DFT results

According to GGA-PBEsol, SnHfSrBaO₆ [F-43m] (under uniaxial strain of -0.75% in the [110] direction) has a density of 7.439 g/cm3, a mean distance to the closest neighbouring atom of 2.215 Å, a minimum first-shell coordination distance d_min of O of 2.047 Å, a d_max from O to its first coordination shell of 2.058 Å and an average transverse strain of 0.201 %.